Computed values

| compound | space group | method | result |
|---|---|---|---|
| tetragonal Ta-Mn compound Ta<sub>3</sub>Mn | P4/mmm | PBEsol | density of states within about 0.2 eV of the Fermi level 0.656 states/eV per atom; mean Fermi velocity 5.761 10⁵ m/s |
| hexagonal tricopper silicide | P6<sub>3</sub>/mmc | PBEsol | density of states within about 0.2 eV of the Fermi level 0.267 states/eV per atom |